| formula | space group | system | functional | computed Eg [eV] | experimental value |
|---|---|---|---|---|---|
| TiWO5 (titanium tungsten oxide) | Cm, monoclinic | - | GAM | 1.03 | - |
| BeZnSe2 (beryllium zinc selenide) | P1, triclinic | - | GW (G0W0 from r2SCAN) | 3.77 | - |
| C2H6Zn | P21/c, monoclinic | at 2 GPa | GW (G0W0 from r2SCAN) | 6.31 | - |
| scheelite-type LuVO4 | I41/a | - | vdW-DF-cx | 2.56 | LuVO4 (I41/amd): band gap = 3.8 eV (single crystal) |
| WTiIr2O8 (tungsten titanium iridium oxide) | Cmm2, orthorhombic | +0.5% biaxial strain in the (100) plane | PBEsol | 0.48 | - |
| CrBiS2 (chromium bismuth sulfide) | R-3m, rhombohedral | - | r2SCAN+rVV10 | 0.00 | - |
| intermetallic IrCo2AgAl4 | C2/m, monoclinic | R-3m order | HSE06 | 0.00 | - |
| hexagonal W2N3 | - | at 3 GPa | r2SCAN+D3(BJ) | 0.00 | - |
| BaGe3Te4 | Pm, monoclinic | -0.75% biaxial strain in the (100) plane | B3LYP | 1.38 | - |
| HIrS2 | Pmn21, orthorhombic | - | revPBE0 | 2.50 | - |
| CdHgSe2 | P4/mmm | on the lattice of CdHgS2 | HSE03 | 0.00 | - |
| MgIn2Se4 (magnesium indium selenide) | P-42m, tetragonal | - | HSE03 | 1.90 | - |
| LaLuAg2O6 (lanthanum lutetium silver oxide) | R32, rhombohedral | - | r2SCAN | 0.00 | - |
| intermetallic NbAu2 | P6/mmm, hexagonal | -3% biaxial strain in the (11-20) plane | LDA | 0.00 | - |
| NaGeP | R3m, rhombohedral | - | HSE06 | 1.15 | - |
| HgSnS | P3m1 | - | HSEsol | 0.34 | - |